Computed values

With DFT (r2SCAN), we obtain for neutral Sn(As) (site 1 of 2) in trigonal Sn₂AsTe (space group P3̄m1, #164) (supercell of 36 atoms) a density of states within about 0.4 eV of the Fermi level of 0.394 states/eV per atom.

With DFT-PBEsol, we obtain for neutral Scᵢ in hexagonal Sc₇P₃ (space group P6₃mc, #186) (supercell of 40 atoms) a density of states within about 0.4 eV of the Fermi level of 0.993 states/eV per atom.

With HISS, we obtain for Co6NiSi7 (space group C2/m) a density of states within about 0.4 eV of the Fermi level of 0.149 states/eV per atom, a spin polarisation near the Fermi level of -7.94 % and a largest spin moment on one atom of 1.142 μB.

Calculations on Ti3CrC4 (space group R-3m) with DFT-PBEsol yield a density of states within about 0.4 eV of the Fermi level of 0.423 states/eV per atom, a spin polarisation near the Fermi level of 5.94 % and a largest spin moment on one atom of 0.161 μB.

With DFT (r2SCAN), we obtain for Cd(Al) (site 2 of 4) in monoclinic Mo₃Al₈ (space group C2/m, #12) (site fraction 1/24) a density of states within about 0.4 eV of the Fermi level of 0.258 states/eV per atom.

Calculations on Sn(Nb) (site 1 of 3) in hexagonal Nb₆CN₅ (space group P6̄m2, #187) (site fraction 1/24) with DFT-PBEsol yield a density of states within about 0.4 eV of the Fermi level of 0.324 states/eV per atom.

Calculations on neutral Sn(As) in hexagonal Ta₄SnC₂As (space group P6̄m2, #187) (supercell of 32 atoms) with r2SCAN+SOC yield a density of states within about 0.4 eV of the Fermi level of 0.368 states/eV per atom.

Calculations on neutral v(Ge) (site 3 of 3) in orthorhombic Sn₃SiGe₄ (space group Amm2, #38) (supercell of 32 atoms) with vdW-DF3-opt1 yield a density of states within about 0.4 eV of the Fermi level of 0.246 states/eV per atom.